DFT results

We ran LDA on Ga₈P₅N₃ (space group I4/mmm) (remark: doubtful: it includes the strain energy of another functional's geometry) and found that its energy of mixing from GaN and GaP in the Fm-3m structure is 299.5 meV/atom.